Simulation summary

formula; symmetry; method; carbon 2p occupation number per atom; barycentre of the filled part of the C 2p band referenced to the valence band edge Ev [eV]; hydrogen 1s occupation number per atom; barycentre of the filled part of the H 1s band referenced to the valence band edge Ev [eV]; nitrogen 2p occupation number per atom; barycentre of the filled part of the N 2p band referenced to the valence band edge Ev [eV]
C4H10ClN; Pnma, orthorhombic; r²SCAN+rVV10; 3.0; -4.06; 0.7; -4.78; 3.6; -6.45